DFT results

Sn2Ge5Si5 [P3m1], [11-20] axis strained by +3%, remaining dimensions unchanged by PBE → strain energy per atom 8.228 meV atom⁻¹, uniaxial stress (tension positive) 3.512 GPa
K2BaMgP2O8 [P-3m1], (0001) biaxial strain, ε = -1.5% by r2SCAN → strain energy per atom 4.970 meV atom⁻¹, average in-plane stress (tensile positive) -3.736 GPa
Cu4SnSiO8 [P2/m], (001) biaxial strain, ε = -1.5% by PET-OMat-S (machine-learned potential) → strain energy per atom 3.841 meV atom⁻¹, average in-plane stress (tensile positive) -3.961 GPa
Ca2Si3C [R32], uniaxial [1-100] strain of -2.4% by PET-MAD-S 1.6 (machine-learned potential) → strain energy per atom 2.748 meV atom⁻¹, uniaxial stress (tension positive) -2.093 GPa
L12-ordered Cu3Ag, +2% equibiaxial strain in (001), other strain components zero by EAM (force field) → strain energy per atom 9.591 meV atom⁻¹, average in-plane stress (tensile positive) 5.480 GPa
Y2Sc5N7 [R-3m], (0001) biaxial strain, ε = +3% by PET-MAD-S 1.6 (machine-learned potential) → strain energy per atom 26.61 meV atom⁻¹, average in-plane stress (tensile positive) 11.06 GPa
Cd2ZnTe3 [Cmc21], (010) biaxial strain, ε = -1% by SevenNet-0 (machine-learned potential) → strain energy per atom 1.035 meV atom⁻¹, average in-plane stress (tensile positive) -0.477 GPa
Fe2Co3Ni3 [P4mm], uniaxial [110] strain of -1.5% by MEAM (force field) → strain energy per atom 2.180 meV atom⁻¹, uniaxial stress (tension positive) -4.234 GPa
BaCaTi2O6 [P4/mmm], +4.5% equibiaxial strain in (001), other strain components zero by rigid-ion Morse (force field) → strain energy per atom 50.37 meV atom⁻¹, average in-plane stress (tensile positive) 13.10 GPa
ordered Sn0.2Si0.3Ge0.5 [Imm2], uniaxial [010] strain of -1.5% by SevenNet-0 (machine-learned potential) → strain energy per atom 0.859 meV atom⁻¹, uniaxial stress (tension positive) -0.748 GPa
Sn2HfGeN4 [Cm], sheared by +2.4% between the [100] and [010] axes by PBE → strain energy per atom 1.320 meV atom⁻¹, τ 1.119 GPa
Au3Ag3Sn2 [Pmm2], -1.6% uniaxial strain along [010] by PBEsol → strain energy per atom 1.510 meV atom⁻¹, uniaxial stress (tension positive) -1.339 GPa